First-principles data

Q: What does transition-state theory on rev-vdW-DF2//r²SCAN+rVV10 give for the reaction [C3H7O]* + HfCp(NMe2)3 → NMe2* + [C3H7O]Hf(C5H5)(NMe2)2 (HfCp(NMe2)3 = (cyclopentadienyl)tris(dimethylamido)hafnium) at a full inhibitor layer of isopropanol (bound by iPrOH → C3H7O* + ½ H2; 3.4 per nm²) on clean Cu(111) surface (1.48 nm² supercell, gas pressure 10 Pa) (remark: not checked against measurements; an unconfirmed saddle; with estimated vibrations)?
A: The log10 of the net turnover frequency in s⁻¹ at 150 °C, neglecting competing reactions is -18.5, the log10 of the net turnover frequency in s⁻¹ at 250 °C, neglecting competing reactions is -15.5 and the log10 of the net turnover frequency in s⁻¹ at 350 °C, neglecting competing reactions is -13.4.

Q: What does r²SCAN+rVV10 give for the reaction RuCpEt(CO)2 → Ru(C5H5)Et(CO)* + CO* (RuCpEt(CO)2 = dicarbonyl(cyclopentadienyl)(ethyl)ruthenium) at a full inhibitor layer of bis(dimethylamino)dimethylsilane (bound by SiMe2(NMe2)2 → SiC4H12N* + C2H6N*; 1.1 per nm²) on TiN (100), bare (slab cell with a surface area of 1.78 nm²) (remark: not checked against measurements; from a constrained structure, not a true saddle)?
A: The ETS relative to the separated reactants is 0.38 eV and the increase in TS energy caused by the inhibitor, relative to the uninhibited surface, each at its best site is 1.00 eV.

Q: What does transition-state theory on r²SCAN+rVV10 give for the reaction O-H* + Cu(hfac)2 → O-Cu(hfac)* + Hhfac (Cu(hfac)2 = bis(hexafluoroacetylacetonato)copper) on methylated amorphous SiO2 (a model of SiOCH), with 2.8 Si-CH3 and 1.4 OH per nm² (2.90 nm² cell, gas at 10 Pa) (remark: this method missed its lab check on sticking probabilities; one patch of a glass that a learned potential made; the slab may have a lower form)?
A: The log10 of the net turnover frequency in s⁻¹ at 150 °C, neglecting competing reactions is -3.5, the log10 of the net turnover frequency in s⁻¹ at 250 °C, neglecting competing reactions is -3.3, the log10 of the net turnover frequency in s⁻¹ at 350 °C, neglecting competing reactions is -3.1 and the log10 of the net turnover frequency in s⁻¹ at 450 °C, neglecting competing reactions is -3.0.

Task: estimate the transition-state theory on rev-vdW-DF2//r²SCAN+rVV10 result for the reaction [C4H10O3P]H* + MoF6 → [C4H10O3P]MoF5* + HF at a full inhibitor layer of butylphosphonic acid (bound by BuPO3H2 → PC4H10O3* + ½ H2; 5.4 per nm²) on clean W(110) surface (1.48 nm² supercell, gas pressure 10 Pa) (remark: not checked against measurements; an unconfirmed saddle; each molecule is taken to wait as the bound ion; its electronic state is in doubt; with estimated vibrations).
Answer: log10 of the reaction probability per surface collision at 400 °C -0.7

Q: What does transition-state theory on rev-vdW-DF2//r²SCAN+rVV10 give for the reaction [C2H3O2]* + HfCp2Me2 → Me* + [C2H3O2]Hf(C5H5)2Me* (HfCp2Me2 = bis(cyclopentadienyl)dimethylhafnium) at a full inhibitor layer of acetic acid (bound by AcOH → C2H3O2* + ½ H2; 7.6 per nm²), less one molecule per cell, on clean Ru(0001) surface (1.57 nm² supercell, gas pressure 10 Pa) (remark: not checked against measurements; a product has no bond to the surface, and might desorb; an unconfirmed saddle; with estimated vibrations)?
A: The log10 of the net turnover frequency in s⁻¹ at 150 °C, neglecting competing reactions is -22.5, the log10 of the net turnover frequency in s⁻¹ at 250 °C, neglecting competing reactions is -18.9 and the log10 of the net turnover frequency in s⁻¹ at 350 °C, neglecting competing reactions is -16.4.

Task: estimate the HSE06-D3(BJ)//r²SCAN+rVV10 result for the reaction O-H* + MoCl5 → O-MoCl4* + HCl on aminated m-HfO2(001) (3.8 μ-NH2 and 3.8 μ-OH per nm²) (slab cell with a surface area of 1.06 nm²) (remark: not checked against measurements; the slab has a lower form).
Answer: final-state energy with products adsorbed, relative to reactants at infinite separation -1.74 eV, reaction energy including product desorption, relative to the separated reactants -1.27 eV and by-product desorption energy 0.47 eV

Task: estimate the r²SCAN+rVV10 result for tetrakis(dimethylamido)hafnium adsorbed on a full inhibitor layer of (dimethylamino)trimethylsilane (bound by SiMe3(NMe2) → SiMe3(NMe2)*; 0.9 per nm²) on amorphous Al2O3 with a surface F density of 7.2 nm⁻² (slab cell with a surface area of 1.11 nm²) (remark: not checked against measurements; crowded by its periodic images; includes a rearrangement of the surface; one patch of a glass that a learned potential made; the slab has a lower form).
Answer: adsorption energy for molecular (undissociated) adsorption, negative if favorable -1.16 eV